DFT results

Q: What does GGA-PBEsol give for RbCaF₃ (rubidium calcium fluoride) (P4/mbm)?
A: The bulk elastic modulus is 50 GPa.
Experimentally, RbCaF3 (perovskite, Pm-3m) has a bulk modulus of 50.33 GPa (298 K, adiabatic, ultrasonic pulse).